Calculated properties

We ran HISS + one-dimensional multiphonon theory with HSE06 coupling on the indium-vacancy pair (In_Hf–V_O) in monoclinic HfO2 (oxygen site having 3 hafnium neighbours, mean distance 2.08 Å, excess of spin-up over spin-down worth 0 μB at charge -1 and 1 μB at charge -2) (remark: such values missed their lab check badly, and real capture can be far faster) and found that its electron capture cross-section σn at 300 K via direct multiphonon emission, defect charge q = -1 before capture is 5.3e-18 cm².

When a manganese-for-gallium substitution (Mn_Ga) in wurtzite GaN in P63mc, #186 (net spin moment: 3 μB for charge +1, 4 μB for charge 0) is calculated with HISS + one-dimensional multiphonon theory with HSE06 coupling (remark: from an extrapolated curve; such values missed their lab check badly, and real capture can be far faster), the direct MPE hole capture cross section at 300 K (initial charge 0) is 1.6e-14 cm².

We ran HISS + one-dimensional multiphonon theory with HSE06 coupling on iridium in an interstitial position (Ir_i) in beta-Si3N4 (net spin moment: 0 μB for charge -1, 1 μB for charge -2) (remark: one charge is never the lowest (negative U); other routes probably dominate; such values missed their lab check badly, and real capture can be far faster) and found that its electron capture cross-section σn at 300 K via direct multiphonon emission, defect charge q = -1 before capture is 1e-21 cm².

We ran HSE06 + one-dimensional multiphonon theory on a molybdenum-for-silicon substitution (Mo_Si) in 4H-SiC (at the k site of Si, total magnetic moment 1 μ_B for q = +1 and 2 μ_B for q = 0) (remark: other routes probably dominate; such values missed their lab check badly, and real capture can be far faster) and found that its electron capture cross-section σn at 300 K via direct multiphonon emission, defect charge q = +1 before capture is 1.9e-23 cm², its electron capture cross-section σn at 150 K via direct multiphonon emission, defect charge q = +1 before capture is 2.2e-23 cm², its electron capture cross-section σn at 450 K via direct multiphonon emission, defect charge q = +1 before capture is 3.5e-23 cm², its electron trapping coefficient at 300 K via direct multiphonon emission, trap charge state +1 prior to capture is 3.7e-16 cm³/s and its Eσ for electron capture near 300 K, initial charge state q = +1 is 0.02 eV.

When a chromium-for-gallium substitution (Cr_Ga) in ZnGaInO4 in P2/m, #10 (ordered cations, spin moment of 1 μB in the +2 charge state and 2 μB in the +1 charge state) is calculated with r2SCAN + one-dimensional multiphonon theory with HSE06 coupling (remark: other routes probably dominate; such values missed their lab check badly, and real capture can be far faster), the electron capture cross-section σn at 300 K via direct multiphonon emission, defect charge q = +2 before capture is 5.3e-18 cm².

We ran DD-r2SCAN + one-dimensional multiphonon theory with HSE06 coupling on the tin-silicon pair (Sn_Si–Si_i) in c-Si (net spin moment: 1 μB for charge +1, 0 μB for charge 0, metastable defect configuration for charge +1) (remark: one charge is never the lowest (negative U); it has rearranged away from the named sites; the pair isn't bound at some charges; one vibration describes it poorly; from an extrapolated curve; such values missed their lab check badly, and real capture can be far faster) and found that its direct MPE hole capture cross section at 300 K (initial charge 0) is 1e-15 cm².